Computed values

Crystal	Symmetry	Theory	Result
Hf2V3N5	P-6m2	GGA-PBEsol	enthalpy of formation -1.3 eV per atom
ScCoC2	Amm2	GGA-PBEsol	lowest optical-branch frequency at the BZ center (negative for an imaginary mode) 223.9 cm-1